Simulation summary

Within PBEsol on r2SCAN geometries, Be on Si's site in Ni3Si (Pm-3m) (remark: not checked against measurements) is found to have a solution energy of Be relative to bulk Be and bulk Si of 1.41 eV.
Within r2SCAN molecular dynamics, one impact of a neutral 50 eV Ar atom on rearranged form of amorphous Si3N4 with F and NH (incident at 75° from the normal, on a line that passes 1.95 Å from F 0.4 Å below the top and 1.99 Å from H 0.7 Å above the top, slab at 0 K, depths below the host's highest atom, negative above it) (remark: one trajectory, not a mean; a learned potential made the glass) is found to have an E_kin,proj(t = 0.8 fs) of 50.01 eV, an E_kin,proj(t = 5 fs) of 49.96 eV, an E_kin,proj(t = 9.2 fs) of 49.91 eV, an E_kin,proj(t = 13.4 fs) of 49.90 eV, an E_kin,proj(t = 17.6 fs) of 49.93 eV and an E_kin,proj(t = 21.8 fs) of 49.95 eV.
Within G0W0@ωB97X-D3(BJ)//ωB97X-D3(BJ), gaseous Ru(C4H6)(CO)2 (name: (butadiene)dicarbonylruthenium) (remark: not checked against measurements) is found to have a binding energy of occupied level 19, counted from the highest, with levels of like energy grouped of 25.9 eV and a binding energy of occupied level 20, counted from the highest, with levels of like energy grouped of 34.2 eV.
Vanadium replacing silicon neighboring chlorine replacing carbon in 4H-SiC (P63mc) (4H polytype, charge +1, spin 3/2, on the quasi-cubic site of C and the quasi-cubic site of Si, about Cs symmetry, nucleus: Si with 4 C at 1.85 to 1.93 Å, 2.7 Å from the atom with the most spin, mean of 2 alike) was studied in HSE (remark: the isotropic part lacks core polarization), where its ²⁹Si A-tensor principal component of least magnitude equals -11.3 MHz, its ²⁹Si hyperfine parameter A2 (principal values ordered by magnitude) equals -11.7 MHz and its largest-magnitude principal component of A(²⁹Si) equals -13.2 MHz.
Zr in solid solution in Hf (P63/mmc) was studied in PBEsol on r2SCAN geometries (remark: the same calculation in r2SCAN missed its lab check on differences between solutes), where its activation energy for vacancy-mediated diffusion at equilibrium, referenced to the most stable site equals 3.24 eV.
Within PBEsol on r2SCAN+rVV10 geometries, a shorted capacitor of tetragonal (P4mm) PbTiO3 (001) on SrO-ended SrRuO3(001) and under SrO-ended SrMoO3(001) (17 cation planes thick, ending in TiO2, cubic perovskite SrRuO3 and cubic perovskite SrMoO3 strained to fit the film, abrupt single-domain model, polarized away from the top interface, reached by spontaneous reversal from the opposite polarity) (remark: the same calculation in HSE06 missed its lab check; carriers spilled into the film in r2SCAN+rVV10, so barriers and fields reflect a pinned band edge, not the interface) is found to have a φBn at the interface where P points from the electrode into the film of 0.59 eV, a conduction-band offset from the electrode Fermi level (P toward the interface) of -0.31 eV, a hole barrier height for polarization directed away from the interface of 1.04 eV and a φBp at the interface where P points from the film into the electrode of 1.94 eV.
Within r2SCAN+rVV10 on rescaled rev-vdW-DF2 geometries, F penetration into Cu(111) (F coverage 5.9 nm⁻² (3 per cell), least strongly bound atom, lowest-energy subsurface site at depth ≤ 2.15 Å → lowest-energy site at depth 2.15–4.3 Å, others stay on the surface) (remark: not checked against measurements; a host atom moved far off its site; metastable, as a structure with another adatom moved lies lower; the saddle leads to a state with a displaced host atom; not the effective barrier, as the route passes a lower minimum that would trap the atom) is found to have an energy of the saddle point relative to the starting site, without zero-point energy of 0.61 eV.
Within r2SCAN on HSE06 geometries, molybdenum replacing gallium in beta-Ga2O3 (charge +2, spin 1/2, on the Ga site with 6 O at a mean 2.00 Å, about Cs symmetry, nucleus: O with 3 Ga at 1.91 to 2.11 Å and 1 Mo at 2.09 Å, 2.09 Å from the atom with the most spin, mean of 2 alike) is found to have an oxygen-17 quadrupole coupling constant (QCC) of -2.11 MHz and a Voronoi spin population of the atom of 0.030 electrons.
the reaction of SiHF3 with H2 to form SiH2F2 and HF in the gas phase was studied in PW6B95-D3(BJ)//ωB97X-D3(BJ) (remark: the same calculation in ωB97M-V missed its lab check on activation energies), where its ΔH‡(298 K) relative to separated reactants on the singlet surface equals 253.1 kJ/mol.
an isolated Ni atom dissolved in a-SiOC (9% C, no H) (defect charge +1, EF at mid-gap, mean over cells (lowest-energy site in each)) was studied in DD-PBE0 on r2SCAN geometries (remark: not checked against measurements; the glass is a bond-switching model), where its solution energy relative to an isolated Ni atom equals -1.84 eV.
Within HSE, vanadium (V, which isn't a vacancy) on Al's site in α-Al2O3 (R-3c) (charge 0, spin 1, about C3 symmetry, nucleus: Al with 6 O at 1.85 to 1.99 Å, 2.69 Å from the atom with the most spin) is found to have a ²⁷Al nuclear quadrupole coupling constant (NQCC) of 2.79 MHz, an asymmetry of the EFG tensor of 0.00 and a Voronoi spin population of the atom of 0.001 electrons.
A C atom (bonded to H and C, and to Si and Ti of the surface; one of 2 alike) of intact adsorbed C2H2 on bare C54-phase TiSi2(001) (0.64 nm⁻² coverage) was studied in r2SCAN ΔSCF on r2SCAN+rVV10 geometries (remark: not checked against measurements; the thin slab distorts; the surface is metastable, as it has a lower form), where its vacuum-referenced C 1s binding-energy shift ΔEb (adsorbate-free work function φ added) from C attached to H and C in gaseous C2H2 equals -4.56 eV, its initial-state part of the C 1s shift (relative to C bonded to H and C in gaseous C2H2, after adding the adsorbate-free surface's work function) equals -0.35 eV and its final-state (screening) part of the C 1s shift (relative to C bonded to H and C in gaseous C2H2, after adding the adsorbate-free surface's work function) equals -4.21 eV.
Within r2SCAN on HSE06 geometries, S on O's site next to a vacancy of O in monoclinic HfO2 (P21/c) (charge -1, spin 1/2, on the O site with 3 Hf at a mean 2.08 Å and the O site with 3 Hf at a mean 2.08 Å, about C1 symmetry, nucleus: O with 4 Hf at 2.14 to 2.26 Å, 2.14 Å from the atom with the most spin) (remark: this charge is never the stable one) is found to have a Voronoi spin population of the atom of 0.072 electrons.
An O atom (bonded to 3 In; 3.19 Å from the defect) at interstitial H (charge -1; as a hydroxyl; nearest metals Ga at 2.4 Å, In at 2.8 Å, Zn at 2.9 Å, Zn at 3.0 Å and Ga at 3.6 Å) in amorphous oxide with a metal composition of In:Ga:Zn = 3:2:1 was studied in LAK on r2SCAN geometries (remark: such values missed their lab check; a learned potential made the glass; it may ionize in a larger cell; metals trap two of the electrons, and in HSE06 such forms are almost never as stable as charge +1; includes a lasting rearrangement of the glass), where its ¹⁷O quadrupole coupling constant (C_Q) equals 4.92 MHz.
Within rev-vdW-DF2, a bilayer of HfSSe (Se-Hf-S from the bottom) on HfS2 in AbC AcB stacking (sites lettered from the bottom, anions in capitals, strained to a common lattice) (remark: not checked against measurements) is found to have a valence-band maximum (VBM) vs. vacuum above the slab of -5.830 eV and a vacuum-aligned CBM (top-side vacuum reference) of -5.251 eV.
O_i point defect near the interface of a-HfO2 on a-In3GaZn2O8 (in a-In3GaZn2O8 4.3 Å from interface 2, nearest neighbours 1 In + 2 O when q = +2, 3 In + 1 Zn when q = -2) was studied in HSE (remark: one site in one model; its depth differs with its charge), where its net spin polarization N↑ − N↓ in charge state +1 equals 1 Bohr magnetons, its d_min of the O atom (bond to O, q = +1) equals 1.311 angstrom, its partial charge of the oxygen atom from intrinsic atomic orbitals, charge state +1 equals -0.20 e and its max. Hirshfeld spin per atom (O, q = +1) equals 0.52 Bohr magnetons.